formula; case; method; remark; result
amorphous In-Ga oxide (In:Ga = 1:5); "Ga atom (with a share of the trapped electrons; neighbours O at 1.88, 1.97 and 1.99 Å; nearest metal Ga at 2.63 Å; 1.53 Å from the defect) at an O vacancy (charge 0; the missing O was bonded to 3 Ga; nearest metals Ga at 1.5 Å, Ga at 1.7 Å, Ga at 1.9 Å, Ga at 3.6 Å and Ga at 3.6 Å)"; HSE06 ΔSCF on r²SCAN geometries; "not checked against measurements; a learned potential made the glass"; core-level Ga 2p binding-energy shift (relative to its element's mean in the defect-free film) -0.41 eV
amorphous In-Ga-Zn oxide (In:Ga:Zn = 2:3:1); "Ga atom (neighbours O at 1.80, 1.85, 1.85 and 1.86 Å; nearest metal In at 2.98 Å; 3.42 Å from the defect) at an O vacancy (charge +2; the missing O was bonded to 2 Ga and 1 Zn; nearest metals Ga at 1.7 Å, Ga at 2.3 Å, Zn at 2.5 Å, Ga at 3.4 Å and Zn at 3.7 Å)"; HSE06 ΔSCF on r²SCAN geometries; "not checked against measurements; a learned potential made the glass; includes a lasting rearrangement of the glass; without the cell's charged background, about 0.2 eV higher per unit of positive charge"; core-level Ga 2p binding-energy shift (relative to its element's mean in the defect-free film) -0.02 eV
amorphous In-Ga-Zn oxide (In:Ga:Zn = 1:4:1); "Ga atom (with a share of the trapped electrons; neighbours O at 1.86, 1.94 and 2.00 Å; nearest metal Ga at 2.49 Å; 2.25 Å from the defect) at an O vacancy (charge 0; the missing O was bonded to 3 Ga; nearest metals Ga at 2.2 Å, Ga at 2.3 Å, Ga at 2.3 Å, Zn at 2.8 Å and Ga at 3.1 Å)"; LAK ΔSCF on r²SCAN geometries; "not checked against measurements; a learned potential made the glass; includes a lasting rearrangement of the glass"; core-level Ga 2p binding-energy shift (relative to its element's mean in the defect-free film) -0.37 eV
(0001) GaN capped with Al2SiO5; "Ga atom (bonded to 4 N at 1.93 to 1.99 Å; 3.4 Å from the defect's centre; 4.2 Å into the GaN from the interface at the N face (000-1) of GaN) at interstitial H (charge +1; 5.4 Å into the GaN from the interface at the N face (000-1) of GaN) in a stack"; PBEsol ΔSCF on HSE06 geometries; "atoms' shifts narrowly missed their lab check; one small model of the interface"; "core-level Ga 2p binding-energy shift (relative to the mean line inside the GaN without the defect) 0.46 eV; initial-state part of the Ga 2p shift (relative to the mean line inside the GaN without the defect) 0.43 eV; final-state (screening) part of the Ga 2p shift (relative to the mean line inside the GaN without the defect) 0.03 eV"